{"compound": "ZnMg2O3", "space_group": "#164", "system": "temperature: 300, grain: 20", "method": "r2SCAN", "largest eigenvalue of κ_lat (r2SCAN, phonon BTE, T = 300 K) [W/(m·K)]": 14.05, "isotropic average of the lattice thermal conductivity tensor at 300 K without isotopic disorder (phonon Boltzmann equation, r2SCAN meta-GGA) [W/(m·K)]": 12.75, "four-phonon contribution to the total scattering rate of heat-carrying phonons at 300 K (BTE, r2SCAN) [%]": 9.9, "phonon mean free path at 50% cumulative lattice thermal conductivity at 300 K (BTE, r2SCAN) [nm]": 12.4, "κ_lat along the a axis at 300 K from the phonon Boltzmann equation in r2SCAN [W/(m·K)]": 14.05, "phonon thermal conductivity along b at 300 K from r²SCAN Boltzmann transport calculations [W/(m·K)]": 14.05}
{"compound": "SbNOF6", "space_group": "#1", "method": "the Bethe-Salpeter equation for an X-ray absorption spectrum (on r²SCAN's bands)", "BSE-calculated cross-section σ at the first peak of the oxygen K-edge NEXAFS spectrum [Mb]": 9.67}
{"compound": "Ga5SbTe2", "space_group": "#121", "method": "r²SCAN+rVV10", "calculated band gap [eV]": 0.47}
{"compound": "SnIn22ZnO32", "space_group": "#111", "method": "r²SCAN+rVV10", "electron mean free path–resistivity product λρ_0 [10⁻¹⁶ Ω m²]": 45.8, "ρ0λ along the optimal transport axis [10⁻¹⁶ Ω m²]": 44.8, "highest ρλ among the transport axes [10⁻¹⁶ Ω m²]": 46.4, "degree of current spin polarization (negative when minority-spin dominated) [%]": 0.00}
{"compound": "AlCu2AgGeS5", "space_group": "#9", "method": "r2SCAN", "high-frequency dielectric constant ε∞ (r2SCAN)": 7.63}
{"compound": "iron mononitride", "space_group": "#216", "method": "r2SCAN", "modulus of rigidity (G) [GPa]": 61, "modulus of elasticity in tension [GPa]": 163}
{"compound": "ZnNi2Mn3", "space_group": "#123", "system": "(001) slab", "method": "r2SCAN", "specific surface energy [J m⁻²]": 1.44}
{"compound": "KRbAs", "space_group": "#166", "method": "r2SCAN", "enthalpy of formation [eV atom⁻¹]": -0.46}